Simulation summary

crystal	symmetry	system	theory	remark	result
baddeleyite (ZrO2)	-	osmium on the zirconium site (Os(Zr)), charge +1, spin 3/2, about C1 symmetry, nucleus: Zr with 7 O at 2.04 to 2.35 Å, 3.38 Å from the atom with the most spin	r2SCAN on HSE06 geometries	not checked against measurements	quadrupole coupling eQVzz/h of ⁹¹Zr -29.1 MHz
bare tungsten (110) substrate	-	band of the antisymmetric deformation of CH3 bonded to Si and W (mixed with the umbrella of CH3 bonded to Si and W; the lower in wavenumber of 2 such; 2 modes per cell) at the reacting site after the step SiMe3(NMe2) → SiMe3* + NMe2*, lateral cell size 1.1 nm²	PBEsol	not checked against measurements; the product may have lower forms	infrared intensity (per cell, field normal to the surface) 0.1 km/mol
GaN(10-10) clean surface	-	reaction N2H4 → NHNH2* + H* (dissociative adsorption), 0.99 nm² slab cell	ωB97M-V//r2SCAN+rVV10	not checked against measurements	adsorption energy before reaction (negative if bound) -2.07 eV; reaction energy (from the separated reactants to the product) -2.63 eV; reaction energy (from the separated reactants to the product, at the best site found) -3.14 eV
TiCl4* → TiCl3* + Cl* on the Al-terminated Al3Ti(110) surface with 3.6 CH3CH(CH2)CH3/nm² preadsorbed	-	simulation cell of 1.4 nm² in the surface plane	optB88-vdW//rev-vdW-DF2	the same calculation in rev-vdW-DF2 missed its lab check on clean surfaces' barriers; the layer rearranges into a higher form than its reference, and a lower one may exist; getting through the layer probably has a higher barrier	activation barrier from the adsorbed reactant 1.08 eV; energy of the transition state relative to the gas-phase reactant 0.26 eV
theta-Al2O3	-	nitrogen on the oxygen site (N(O)), O site with 3 Al ligands, mean bond length 1.79 Å, net spin moment 0 μB when the charge is +1 and 1 μB when it is 0	HSE06	a lower electronic state was found; from an extrapolated curve; such barriers missed their lab check, and real ones can be far lower	classical capture barrier from the configuration-coordinate curves (electron capture at charge +1) 0.04 eV
C2H5 on Ir(100)	-	-	rev-vdW-DF2	this method missed its lab check	formation energy (against CH4(g) and H2(g)) 0.62 eV
gaseous Te(vinyl)2	-	name: divinyltellurium	binary-encounter-Bethe (BEB) theory on G0W0 levels//ωB97X-D3(BJ)	not checked against measurements	total electron-impact ionization cross section at 50 eV 15.9 Å²; total electron-impact ionization cross section at 70 eV 16.2 Å²; total electron-impact ionization cross section at 100 eV 15.2 Å²; total electron-impact ionization cross section at 200 eV 11.5 Å²; total electron-impact ionization cross section at 500 eV 6.51 Å²; total electron-impact ionization cross section at 1000 eV 3.89 Å²
β-Si3N4	-	silicon-on-nitrogen antisite complexed with aluminum on the silicon site (Si(N)–Al(Si)), N site type: 3 × Si at mean 1.74 Å, spin polarization 0 μB at q = 0 and 1 μB at q = -1, metastable minimum used for q = 0	DD-r2SCAN	one charge is never the lowest (negative U); the pair isn't bound at some charges	transition level above valence band (0/-1) 3.47 eV; transition level below conduction band (0/-1) 3.48 eV
wurtzite AlN with Mg on 25% of the cation sites and Hf on 25% of the cation sites, with the dopants filling adjacent basal planes in turn	-	stress-free, Al24Mg12Hf12N48 cell	HSE06	-	longitudinal sound speed along c at open circuit 7.00 km/s
(100) surface of HfF4	-	ligand transfer F* + Ga(CH3)3 → CH3* + GaF(CH3)2, which hands CH3 to a top Hf atom (originally bonded to 6 F), lateral cell area of 1.52 nm²	ωB97M-V//r2SCAN+rVV10	not checked against measurements	adsorption energy before reaction (negative if bound) -1.01 eV; reaction energy (from the separated reactants to the separated products) 0.93 eV; reaction energy (from the separated reactants to the adsorbed products, before desorption) -1.13 eV; desorption energy of the gaseous product 2.06 eV
monoclinic HfO2	P2_1/c, monoclinic	tantalum on the hafnium site complexed with carbon on the oxygen site (Ta(Hf)–C(O)), charge 0, spin 1/2, on the O site with 4 Hf at a mean 2.20 Å, about C1 symmetry, nucleus: O with 4 Hf at 2.14 to 2.23 Å, 2.75 Å from the atom with the most spin	HSE06	this charge is never the stable one	principal ¹⁷O hyperfine value (smallest in size) -2.07 MHz; principal ¹⁷O hyperfine value (middle in size) -2.26 MHz; principal ¹⁷O hyperfine value (largest in size) -11.5 MHz; core-polarization part of the isotropic ¹⁷O hyperfine coupling 2.23 MHz
4H-SiC	P63mc	P on C's site next to interstitial O, 4H polytype, charge 0, spin 1/2, on the quasi-cubic site of C, about C1 symmetry, nucleus: C with 4 Si at 1.84 to 1.89 Å, 1.87 Å from the atom with the most spin	HSE06	this charge is never the stable one; probably depends on the cell's size; sensitive to the k-mesh	net spin on the atom (in its Voronoi cell) 0.024 electrons; net s spin on the atom (in its PAW sphere) 0.007 electrons; net p spin on the atom (in its PAW sphere) 0.001 electrons